Computed values

formula  space group  method  remark  result
Hf₃Pd₃Al₂  C2/m, No. 12  r2SCAN meta-GGA  -  formation energy -0.65 eV/atom
Pr5NiSb2  Pbam  r²SCAN+rVV10  -  density 7.04 g/cm³; energy above competing phases -12 meV/atom; states at Fermi level 0.64 per eV per atom
SrPdSi  P213  RPBE  −1.80 eV on another face  adsorption energy of S by RPBE -2.134 eV
Gd₂ZnBi₄  P-4m2, No. 115  r²SCAN+rVV10  -  magnetic moment 0.00 μB/atom